First-principles data

ωB97X-D3(BJ) gives gaseous ZrCpF⁻ (quartet, anion of: (cyclopentadienyl)fluorozirconium) (remark: a ground state's spin is unsure) a Hirshfeld charge on the Zr atom of -0.04 e, a Hirshfeld charge on the cyclopentadienyl ligand of -0.58 e, a Hirshfeld charge on the F atom of -0.38 e, a Hirshfeld spin population on the Zr atom of 2.38, a Hirshfeld spin population on the cyclopentadienyl ligand of 0.59 and a Hirshfeld spin population on the F atom of 0.02. r2SCAN+rVV10 gives Pt_3 on 2D hexagonal BN (monolayer) (lowest heaped or upright form) a shortest Pt-Pt distance within the cluster of 2.40 Å, a shortest distance to a surface N atom of 2.23 Å, a net Bader charge on the cluster of -0.08 e, a net Hirshfeld spin moment on the cluster of 0.0 μB and an adhesion energy against the free cluster frozen in this shape (positive if bound) of 2.00 eV. r2SCAN+rVV10 gives a freestanding (101)-oriented HfO2 thin film 6 cation layers thick, cut from the ferroelectric orthorhombic Pca2_1 phase (polar axis c, 1×2 cell, with 1 × (O²⁻ added on the positive face and O²⁻ taken off on the negative face) per 73 Å² cell) (remark: not checked against measurements) a polar displacement in the film's middle as a share of the bulk's (along the bulk's direction) of 115 %, a polar displacement of the cations relative to the anions in the film's middle (in-plane magnitude) of 0.229 Å and a polar displacement of the cations relative to the anions in the film's middle (toward the positive face) of 0.238 Å. r²SCAN gives an O atom (bonded to 1 In and 2 Zn; 3.30 Å from the defect) at an O vacancy (charge 0; the missing O was bonded to 3 In and 1 Ga; nearest metals In at 1.6 Å, In at 2.2 Å, In at 2.5 Å, Ga at 2.6 Å and Zn at 3.4 Å) in low-density amorphous InGaZnO4 (4.75 g/cm³) (remark: not checked against measurements; a learned potential made the glass; with the core hole its sign may differ) an initial-state O 1s binding-energy shift (relative to its element's mean in the defect-free film) of -0.37 eV and an initial-state O 1s binding-energy shift (relative to the same atom without the defect) of -0.19 eV. GGA-PBEsol predicts that the open step edge parallel to [11-2] between (111) terraces of CoSi2 (fluorite structure, unreconstructed, terrace ending in a whole Si-Co-Si layer, one layer high, from the vicinal (153) surface with terraces 5.6 Å wide, second lowest-energy edge termination in PBEsol at midway chemical potentials, whose least coordinated atom is Si with 5 neighbours, stoichiometric, for the Si atom with 9 neighbours within 2.76 Å) has an outward displacement from the bulk site (normal to the vicinal surface) of 0.02 Å and a mean change in its bond lengths from the bulk of -0.2 %. ωB97M(2)//PBE0-D3(BJ) gives the gas-phase reaction IrCp(chd) → IrCp + chd (chd: 1,3-cyclohexadiene) (remark: not checked against measurements) a bond dissociation enthalpy at 298 K of 499.6 kJ/mol. optB88-vdW//r2SCAN+rVV10 predicts that the reaction Hf(MeCp)2Me(OMe) → Hf(MeCp)2(OMe)* + Me* (opening one of the surface's Si-O bonds; Hf(MeCp)2Me(OMe) = methoxo(methyl)bis(methylcyclopentadienyl)hafnium) on amorphous SiO2 with 4.1 Si-CH3 per nm² (1.45 nm² cell) (remark: not checked against measurements; may include the release of crowding strain; one patch of a glass that a learned potential made; the slab may have a lower form) has a reaction energy (from the separated reactants to the adsorbed products, with the surface annealed) of -1.31 eV. r2SCAN ΔSCF on r2SCAN+rVV10 geometries predicts that an Al atom (bonded to 3 Br, and to 3 Cu of the surface) of intact adsorbed AlBr3 on clean (111) surface of copper (coverage 1.14 per nm²) (remark: not checked against measurements) has a core-level Al 2p3/2 binding-energy shift (relative to Al bonded to 3 Br in gaseous AlBr3, after adding the adsorbate-free surface's work function) of -3.47 eV, an initial-state part of the Al 2p3/2 shift (relative to Al bonded to 3 Br in gaseous AlBr3, after adding the adsorbate-free surface's work function) of -0.71 eV and a final-state (screening) part of the Al 2p3/2 shift (relative to Al bonded to 3 Br in gaseous AlBr3, after adding the adsorbate-free surface's work function) of -2.76 eV. PBE0-D3(BJ)//ωB97X-D3(BJ) gives gaseous Zr(NHMe)(OMe)3 (name: trimethoxo(methylamido)zirconium) (remark: not checked against measurements) a vertical ionization energy of 7.97 eV and an adiabatic ionization energy of 7.38 eV. r2SCAN+rVV10 gives the etch step CH2F2(g) → CH2 (on 1 N) + 2 F (each on 1 Al) (CH2F2 breaking its C-F bond) on clean AlN(10-10) surface (0.93 nm² cell) a F-C distance at the transition state (a bond that the reaction breaks) of 1.99 Å and a lower bound on the transition state's imaginary frequency of 216 cm-1. a mean-field microkinetic model on RPBE//rev-vdW-DF2 (worse than guessing on published processes) gives thermal ALD of Mo on Mo(110) using MoO2Br2 and H2O (doses: 10 Pa for 2 s then 100 Pa for 10 s, with 5 s purges) (remark: this model missed its lab check; saturation is unsure, as dense layers rebuild the surface; no growth of Mo; that may be false, as this functional puts deposition too far uphill) a net Mo growth per cycle (100 °C) of 0.00 atoms/nm² and a net Mo growth per cycle (200 °C) of 0.00 atoms/nm². scalar-relativistic PBE0 predicts that a pair of neutral Mn and Hf atoms in vacuum (lowest electronic state found, relative to the separate atoms) (remark: not checked against measurements; lacks spin-orbit coupling, which matters here) has an interaction energy (1.6 Å apart) of 3.803 eV, an interaction energy (1.8 Å apart) of 0.855 eV and an interaction energy (2 Å apart) of -0.208 eV. B2GP-PLYP-D3(BJ)//ωB97X-D3(BJ) predicts that gaseous AlCl3(thf) (name: trichloro(tetrahydrofuran)aluminium) (remark: not checked against measurements; the ion is at best metastable; a dipole-bound anion wouldn't show in this basis) has an adiabatic electron affinity (the anion is in loosely held pieces) of -0.01 eV. ωB97X-D3(BJ) predicts that gaseous ZnH(SiMe3)⁺ (doublet, cation of: hydrido(trimethylsilyl)zinc) has a Hirshfeld charge on the Zn atom of 0.53 e, a Hirshfeld charge on the lone H on the central Zn of -0.06 e, a Hirshfeld charge on the trimethylsilyl ligand of 0.52 e, a Hirshfeld spin population on the Zn atom of 0.31, a Hirshfeld spin population on the lone H on the central Zn of 0.17 and a Hirshfeld spin population on the trimethylsilyl ligand of 0.53. ωB97M-V//ωB97X-D3(BJ) predicts that the gas-phase abstraction Pt(CH3)3Cp + H → Pt(CH2)(CH3)2Cp + H2 (remark: this method missed its lab check on transition metals' reaction enthalpies) has a reaction enthalpy at 298 K of -13.4 kJ/mol, a Gibbs energy of reaction at 100 °C and 1 bar of -20.2 kJ/mol, a Gibbs energy of reaction at 200 °C and 1 bar of -22.6 kJ/mol, a Gibbs energy of reaction at 300 °C and 1 bar of -25.2 kJ/mol and a Gibbs energy of reaction at 400 °C and 1 bar of -27.9 kJ/mol. RPBE gives Sn cluster with 4 atoms on Ti(0001) (unreacted with the surface) (remark: the same calculation in r2SCAN+rVV10 missed its lab check; the slab's magnetism may be an artefact) an energy of the heaped or upright form less the flat-lying form of 0.57 eV.